{"formula": "Al2BInP4", "sg": "No. 38", "xc": "DFT (r2SCAN)", "lattice parameter along the a axis [angstrom]": 3.782, "cell length b [angstrom]": 7.657, "c-axis length [angstrom]": 10.75, "D_calc [g cm⁻³]": 3.237, "average nearest-neighbor distance ⟨dNN⟩ [angstrom]": 2.205}
{"formula": "As3Nb3PSb2Ta3", "sg": "No. 5", "xc": "DFT (r2SCAN)", "lattice parameter along the a axis [angstrom]": 4.993, "cell length b [angstrom]": 11.88, "c-axis length [angstrom]": 7.855, "D_calc [g cm⁻³]": 9.905, "average nearest-neighbor distance ⟨dNN⟩ [angstrom]": 2.612, "angle β between the conventional lattice vectors a and c [°]": 108.2}
{"formula": "BeGeP2", "sg": "No. 122", "xc": "DFT (r2SCAN)", "heat of formation [eV atom⁻¹]": -0.34}
{"formula": "HfNW", "sg": "No. 157", "xc": "MN15-L", "calculated band gap [eV]": 0.00}
{"formula": "SrSnSeO6", "sg": "P312", "xc": "DFT (r2SCAN)", "remark": "doubtful", "direction-averaged hole mass mh (harmonic mean) [m_0]": 4.740}
{"formula": "Al2KRbTe4", "sg": "No. 10", "xc": "PET-OMAD-S (machine-learned potential)", "min. optical phonon freq. at Γ (imag. as negative) [cm⁻¹]": 36.97}
{"formula": "NbSi", "sg": "No. 63", "xc": "DFT (r2SCAN)", "heat of formation [eV atom⁻¹]": -0.61}
{"formula": "InSc8", "sg": "No. 139", "xc": "rev-vdW-DF2", "density of states within about 0.4 eV of the Fermi energy [states/eV per atom]": 1.704}
{"formula": "GeBi2Se4", "sg": "R-3m", "xc": "rVV10", "heat of formation [eV atom⁻¹]": -0.34}
{"formula": "Hg5Se2Te3", "sg": "I-4m2", "xc": "DFT (r2SCAN)", "D_calc [g cm⁻³]": 7.748, "average nearest-neighbor distance ⟨dNN⟩ [angstrom]": 2.758, "lattice parameter along the a axis [angstrom]": 4.562, "c-axis length [angstrom]": 31.79, "Hg-site bond length averaged over the 4 nearest neighbours [angstrom]": 2.781}
{"formula": "C2TiZr", "sg": "No. 59", "xc": "hybrid DFT (HSE06)", "density of states within about 0.2 eV of the Fermi energy [states/eV per atom]": 0.092, "G_VRH [GPa]": 186.3, "E_VRH [GPa]": 448.2, "νH": 0.203, "longitudinal sound velocity vl (polycrystalline) [km/s]": 9.206, "polycrystalline transverse sound velocity [km/s]": 5.622}
{"formula": "Co3NPt", "sg": "No. 221", "case": "(001) in-plane biaxial strain of +2%, no out-of-plane cell relaxation", "xc": "vdW-DF-cx", "magnetic moment [μB/atom]": 1.02}